Calculated properties

According to DFT (PBEsol), cubic Al4 Cu1 Mg1 O8 [#216] (under uniaxial strain of +1% in the [001] direction) has an atomic volume of 9.5 Å³/atom.